Calculated properties

Q: What does GGA-PBE give for a (110) film of YCu (~7 Å thick, outermost Y replaced by Zn)?
A: The electron work function is 4.1 eV.